DFT-r2SCAN gives C-site N at the 90° Si-core Shockley partial in cubic SiC (F-43m, no. 216) (Burgers vector 1/6⟨112⟩, line along ⟨110⟩, glide plane (111), core structure: glide set, with the double-period reconstruction, one defect per 12.3 Å of line) a distance from N to its nearest atom (at the core, charge +1) of 1.87 Å, a Löwdin charge of N (at the core, charge +1) of -0.87 e, a distance of its best site from the core's centre (charge +1) of 3.9 Å and an excess Voronoi volume of its best site in the clean core (charge +1) of -3.9 %.